V2NbMoTe8 (space group Pmm2) by hybrid DFT (HSE06) → calculated VBM–CBM gap 0.00 eV
orthorhombic ordered PbS<sub>0.4</sub>Se<sub>0.2</sub>Te<sub>0.4</sub> (space group Imm2, orthorhombic), (010) surface, film thickness 6.2 Å by mTASK → calculated VBM–CBM gap 2.41 eV
orthorhombic CrMo<sub>2</sub>Co<sub>5</sub> (space group Cmmm, orthorhombic) by DFT-PBEsol → calculated VBM–CBM gap 0.00 eV
Ni3AgCu2Sn2 (space group P-4m2), Au substituting for Ag, 1 in 4 by SCAN+rVV10 (remark: doubtful: it includes the strain energy of another functional's geometry) → substitution energy E<sub>sub</sub> -0.45 eV